r2SCAN meta-GGA predicts that neutral Al on the Ti site in Ti6Ru7Al16 (space group Fm-3m) (29-atom supercell, elemental reference states) has a defect formation enthalpy ΔHf of -0.91 eV.
PET-OMat-S (machine-learned potential) gives neutral He in an interstitial position in Cs2NaFeBr6 (space group I4/mmm) (30-atom supercell, elemental reference states) (remark: not the ground state) a defect formation enthalpy ΔHf of 2.67 eV.
HSE06 hybrid DFT gives the neutral Si vacancy (site 5 of 5) in SnSi5C4Ge2 (space group Pmm2) (48-atom supercell, elemental reference states) (remark: doubtful: it includes the strain energy of another functional's geometry) a defect formation enthalpy ΔHf of -1.31 eV.
DFT-LDA gives neutral C in an interstitial position in Sc3Ga (space group Pm-3m) (32-atom supercell, Sc-rich conditions) (remark: doubtful: it includes the strain energy of another functional's geometry) a defect formation enthalpy ΔHf of -2.16 eV.
GGA-PBEsol gives neutral Ta on the vanadium site (5-fold site) in Ta3V7Ge6 (space group P-62m) (32-atom supercell, elemental reference states) a defect formation enthalpy ΔHf of -0.13 eV.
r2SCAN+SOC gives neutral Ge on the S site (site 1 of 2) in Ge4S2SeTe (space group R3m) (32-atom supercell, elemental reference states) (remark: doubtful: it includes the strain energy of another functional's geometry) a defect formation enthalpy ΔHf of 1.68 eV.
r2SCAN meta-GGA predicts that neutral H in an interstitial position in Bi2WO6 (space group P42/mnm) (36-atom supercell, elemental reference states) has a defect formation enthalpy ΔHf of 2.14 eV.
r2SCAN meta-GGA gives neutral Al on the Pt site in PtCuAl6 (space group P4/mmm) (32-atom supercell, elemental reference states) a defect formation enthalpy ΔHf of 2.17 eV.